crystal, space group, case, method, remark, result
MoRu₆Co₃, P3m1, -, PBEsol, -, a 2.666 Å; c-axis lattice parameter 20.70 Å
RuNi₂Cu, P6̄m2, "(112̄0) slab, 7.7 Å thick", r²SCAN, -, density of electronic states g(E) within roughly 0.2 eV on either side of the Fermi level 1.356 states/eV per atom
TiTa₂Mo₆, P3̄1m, -, BEEF-vdW, doubtful: it includes the strain energy of another functional's geometry, formation energy -0.11 eV/atom
GaGe₂Sb, I4̄2d, -, r²SCAN, -, density of electronic states g(E) within roughly 0.2 eV on either side of the Fermi level 0.010 states/eV per atom
YTaN₂O, Pnma, "(100) slab, 11.4 Å thick", r2SCAN+D3(BJ)-ATM, -, E_vac − E_CBM 3.22 eV
VMoMn₄, F4̄3m, "Va(Mo)[0], 24-atom supercell, elemental reference states", r²SCAN, -, energy of formation 3.61 eV
ordered Sn₀.₁₂₅Si₀.₃₇₅Ge₀.₅, Pm, "C(Ge) (site 6 of 8), on 1 of 16 sublattice sites", GAM, -, calculated E_LUMO − E_HOMO 0.000 eV
MoO₂Cl₂ (molybdenum dichloride dioxide), Pmc2₁, -, mTASK, -, calculated lowest direct bandgap 3.066 eV
InCu₃Au₄Sn₄, C2/m, -, GAM, -, density of electronic states g(E) within roughly 0.4 eV on either side of the Fermi level 0.344 states/eV per atom
BeZn2S3, Imm2, -, r²SCAN, -, a 3.675 Å; lattice parameter b 11.04 Å; c-axis lattice parameter 5.240 Å
Sc₃BiTe₂, I4/mmm, -, PBEsol, -, lowest optical phonon frequency at Γ (imaginary shown as negative) 40.22 cm-1
SrZnO2, R-3m, "(11-20) surface, 7.6 Å film", vdW-DF-cx, -, surface energy per unit area 0.81 J m-2
Pt₄NiGa, Cmmm, "(010) slab, 11.1 Å thick", r²SCAN, -, vacuum work function 5.54 eV
PbO₂ (lead dioxide), Pnnm, "(010) slab, 12.5 Å thick", SCAN+rVV10, -, E_vac − E_CBM 7.60 eV
Cs₂CuMnCl₆, I4/mmm, "(100) slab, 3.6 Å thick", r2SCAN+rVV10, -, net spin moment 0.40 μ_B/atom
Y2MnPt3Al4, P-4m2, "neutral Mn-on-Pt antisite (4-fold site), 30-atom cell", PBEsol, doubtful: it relaxed to a cell whose proportions differ from the given one's by over 8%, density of electronic states g(E) within roughly 0.4 eV on either side of the Fermi level 0.676 states/eV per atom; spin polarization near the Fermi level -14.85 %; total spin magnetic moment of the cell 9.593 μB; largest atomic spin magnetic moment 2.657 μB